Simulation summary

## the reaction SiFCH3* → SiCH3* + F* on Ru(0001)
r²SCAN+rVV10//rev-vdW-DF2 results
remark: the same calculation in rev-vdW-DF2 missed its lab check
activation energy (E_a) relative to the adsorbed reactant state: 0.81 eV

## CH3CCH2(ads) → CH2CCH2(ads) + H(ads) on Ni-terminated δ-Ni2Si(100) (axes b < a < c)
r²SCAN+rVV10//rev-vdW-DF2 results
remark: the same calculation in rev-vdW-DF2 missed its lab check
activation energy (E_a) relative to the adsorbed reactant state: 0.88 eV